Calculations on RuVO4 in P21/c (-2% biaxial strain in the (001) plane) with PET-OMAD-S (machine-learned potential) yield an E_strain of 10.99 meV/atom and an avg. in-plane stress (+ = tension) of -9.199 GPa.